Computed values

InRhO$_3$ (indium rhodium oxide) in Pnma, (001) face, outermost layer 2 O, subsurface O, from the bulk band edges by DFT-r2SCAN => ionization energy 4.86 eV